First-principles data

TiW5 [P-3m1] / DFT-PBEsol / density of states N(E) averaged over approximately E_F ± 0.2 eV 0.478 states/eV per atom / free-carrier plasma energy averaged over all directions 6.396 eV / ħω_p,ab 6.583 eV / intraband plasma frequency ω_p (E ∥ c) 6.003 eV / ρ_0λ averaged over transport directions 9.664 10⁻¹⁶ Ω m² / in-plane ρλ product 9.324 10⁻¹⁶ Ω m²